Q: What does TASK give for oxygen vacancy (V_O) in the vicinity of the HfO2/Ge(001) interface (3.4 Å into the amorphous HfO2 from interface 1, the upper (001) face of Ge against HfO2, at a site bonded to 3 Hf) (remark: one site in one model; shallow levels aren't counted; includes a wider rearrangement of the stack; the defect moves or rebonds away from this site; a lower structure may be missing)?
A: The stable charge state q for EF = EV (Ge) is 2 e and the thermodynamically stable charge state for EF at the Ge CBM is 0.00 e.